At the PET-OMat-S (machine-learned potential) level, MnGa2S2Se2 (P1, #1) shows a B0 of 36 GPa.

At the HSE06+D3 level, C7H4BrNS (P21, #4) shows an average volume per atom of 13.2 Å3/atom.

At the HSE06 level, InAl4P4Sb (R3m) (+3% biaxial strain in the (0001) plane, other dimensions held) shows an electron band mass of 0.37 m0.

At the r2SCAN level, Pb2HgS2Cl2 (C2/m, #12) ((001)-plane biaxial strain: +1%) shows an elastic strain energy of 1.008 meV/atom and a mean in-plane stress (negative in compression) of 0.619 GPa.